compound & symmetry & functional & site-averaged palladium 3d5/2 XPS binding energy calculated with a core hole [eV] & ΔEB of Pd 3d5/2 (max − min over sites) [eV] \\
\hline
Sc2PdSi3 & P63/mmc & r²SCAN, with a core hole & 337.55 & 0.00 \\